Computed values

With DFT (r2SCAN), we obtain for GaTi$_{4}$Ge [P$\bar{6}$m2] a compression modulus of 133 GPa. Calculations on SnBe$_{4}$SrO$_{7}$ [P6$_{3}$mc] with DFT (r2SCAN) yield an optical dielectric constant of 3.35. With DFT (r2SCAN), we obtain for Ni$_{16}$Ta$_{6}$Ge$_{7}$C [Fm$\bar{3}$m] (remark: the magnetic order is undecided) a maximum on-site magnetic moment of 0.10 μB, a μ_0M_s of 0.03 T, a modulus of the electron spin polarization P(E$_{F}$) of 28 % and a magnetic energy difference ΔE = E$_{other}$ − E$_{FM}$ (lowest-energy other order) of 1.8 meV per magnetic atom. Calculations on ZrGa$_{11}$O$_{18}$ [Cm] with DFT (r2SCAN) yield a net magnetization of 0.00 μB per atom. With the study of a defect (r²SCAN, against HSE06's band edges), we obtain for O vacancy in Li17In21O40 [P1] an E$_{f}$(V_O) at E$_{F}$ = E$_{VBM}$ + E$_{g}$/2 in the O-poor limit of -1.28 eV. With r²SCAN+rVV10, we obtain for a (101) slab of Mn$_{2}$GeTe$_{4}$ olivine an E$_{surf}$ of 0.49 J m-2. With DFT (r2SCAN), we obtain for In$_{3}$Sc$_{5}$Ra$_{2}$O$_{2}$ [I4/mmm] a volumetric mass density of 5.90 g/cm³, an energy above the convex hull of competing phases of 45 meV atom⁻¹, a cohesive energy of 4.34 eV/atom and a N(E$_{F}$) of 0.13 per eV per atom. Calculations on In$_{2}$Ni$_{3}$Sb [P$\bar{3}$m1] with DFT (r2SCAN) yield a net magnetization of 0.00 μB per atom. Calculations on a (100) slab of Ga$_{5}$CuO$_{8}$ [F$\bar{4}$3m] with DFT (r2SCAN) yield an E$_{surf}$ of 0.81 J m-2. With DFT (r2SCAN), we obtain for Ga$_{5}$Os$_{2}$Si [Pc] a volumetric mass density of 9.02 g/cm³, an energy above the convex hull of competing phases of 93 meV atom⁻¹, a cohesive energy of 4.61 eV/atom and a N(E$_{F}$) of 0.37 per eV per atom. With DFT-PBEsol, we obtain for a (001) slab of GaNiCa [P4/nmm] (spin-unpolarized) a work function of 2.34 eV. Calculations on RuNi$_{2}$Ta [P4/mmm] with DFT (r2SCAN) yield a net magnetization of 0.14 μB per atom.